First-principles data

| crystal | space group | system | theory | remark | result | measured |
|---|---|---|---|---|---|---|
| marcasite FeS2 | - | - | HSE06 | - | calculated Eg (direct) 2.91 eV | - |
| AgAlSeS | I212121 | - | TASK | - | calculated min. direct gap minus Eg (TASK mGGA) 0.07 eV | - |
| rock-salt ThN | Fm-3m | - | PBEsol | - | D_calc 12.15 g/cc; E_compound − E_competing phases -124 meV per atom; density of states at the Fermi energy 0.51 per eV per atom | density 11.9 g/cm³ |
| Ag2CdSnTe3S | Cm | - | r2SCAN+rVV10 | - | volume per atom 30.7 Å³/atom | - |
| SnBa3O5 | I4/mcm, tetragonal | - | r2SCAN | - | magnetization M 0.00 Bohr magnetons per atom | - |
| CuSbS | Pnma, orthorhombic | - | r2SCAN+rVV10 | - | D_calc 5.44 g/cc; E_compound − E_competing phases 49 meV per atom; energy of cohesion 3.53 eV atom⁻¹ | - |
| MnSrSbF | P4/nmm, tetragonal | - | Boltzmann equation in r2SCAN | without scattering by spins | κL anisotropy (max/min) at 300 K from the r²SCAN phonon BTE 1.48; worst-direction phonon thermal conductivity kph at 300 K (Boltzmann transport, r2SCAN) 2.92 W/m-K; average lattice thermal conductivity at 300 K from the Boltzmann transport equation with r2SCAN 3.85 W/m-K | - |
| SnAuMg4 | Pnma, orthorhombic | - | r2SCAN | - | calculated E_gap 0.00 eV | - |
| SnCuAgTe3 | P21/m, monoclinic | - | r2SCAN+rVV10, from the optical spectrum | - | plasma frequency ωp of the free electrons 3.69 eV | - |
| HgReTi2 | P4/mmm, tetragonal | - | r2SCAN+rVV10 | - | magnetization M 0.00 Bohr magnetons per atom | - |
| wurtzite MgTe | P63mc | - | Boltzmann equation in r2SCAN | - | off-diagonal share of the lattice thermal conductivity at 300 K from r2SCAN Boltzmann transport 0.18 %; κL anisotropy (max/min) at 300 K from the r²SCAN phonon BTE 1.21; worst-direction phonon thermal conductivity kph at 300 K (Boltzmann transport, r2SCAN) 15.18 W/m-K; average frequency-normalised phonon linewidth at 300 K (Boltzmann transport, r2SCAN) 0.87 %; average κL (r2SCAN, 300 K) 16.3 W/m-K | - |
| TiOF | P4/mmm | - | r2SCAN+D4 | - | bulk modulus B 203 GPa | - |
| Ca2Si2Sb3P | C2 | (021) surface | r2SCAN | - | specific surface energy 0.58 J/m^2 | - |
| chalcopyrite SnMgP2 | - | - | DD-RSH-CAM with spin-orbit coupling | - | calculated E_gap 2.24 eV | - |
| MoTaN | P4/nmm, tetragonal | - | r2SCAN | - | bulk modulus B 324 GPa | - |
| ordered Mg0.5Zn0.5Te0.5S0.5 | P3m1, trigonal | - | r2SCAN | - | D_calc 4.02 g/cc; E_compound − E_competing phases 64 meV per atom; energy of cohesion 3.16 eV atom⁻¹ | - |
| Li2Ba2In | C2/c | - | r2SCAN | the magnetic order is undecided | site magnetic moment (max.) 0.08 μ_B; magnetization 0.06 T; absolute spin polarisation at the Fermi level 29 % | - |
| InGa3As4 | P-43m | - | r2SCAN+rVV10 | - | r2SCAN phonon thermal conductivity in the a direction at 300 K from Boltzmann transport theory 24.37 W/m-K; κL along b at 300 K (r2SCAN, phonon BTE) 24.37 W/m-K; phonon thermal conductivity along the c axis at 300 K from r2SCAN Boltzmann transport calculations 24.37 W/m-K; phonon mean free path at 50% cumulative lattice thermal conductivity at 300 K (BTE, r2SCAN) 251.4 nm; mean κ_lat at 300 K with no phonon–isotope scattering (r2SCAN phonon BTE) 24.58 W/m-K; 4-phonon to total scattering rate ratio for heat-carrying modes (phonon BTE, r2SCAN, 300 K) 11.1 % | - |
| delafossite ScCuO2 | R-3m, rhombohedral | - | HSE06 | - | birefringence at 193 nm from the HSE06 band structure 0.255; HSE06 refractive index at 193 nm 1.78 | - |
| Pd3Ag8 | C2/m | - | r2SCAN | - | volume per atom 16.5 Å³/atom | - |
| Nd4As3Te | Cmmm, orthorhombic | - | phonons alone in r2SCAN, at 300 K | - | electron MFP at 300 K from r²SCAN 12.6 nm | - |
| Aurivillius-phase Nb2Bi2BaO9 | - | - | a calculation of effective masses (r2SCAN on HSE06's structure, without spin-orbit coupling) | or more | maximum directional electron effective mass 50 m_e; hole effective mass in the heaviest direction 50 m_e | - |
| GaNaGe2O6 clinopyroxene | - | - | r2SCAN | - | bulk modulus B 99 GPa | - |
| RhFeCa3O6 | R-3c, rhombohedral | - | Meep, on r2SCAN with the gap of HSE06 | - | wire-grid polarisation extinction ratio for 193 nm light 30.2 dB; pass-axis transmittance of the wire grid at 193 nm 15 % | - |